First-principles data

H3PO4 in Cm
functional: r2SCAN+D3(BJ)
calculated direct gap E_g,dir: 7.019 eV

Hf4ZrTiN4O6 in Cm, pressurized to 4 GPa
functional: DFT-LDA
calculated direct gap E_g,dir: 2.402 eV

C6H2B2Cl2S4 in P-1
functional: TASK
calculated direct gap E_g,dir: 3.974 eV

Na2MnSiSe4 in P-4, +1% biaxial strain parallel to (100)
functional: GW (G0W0@r2SCAN)
calculated direct gap E_g,dir: 3.176 eV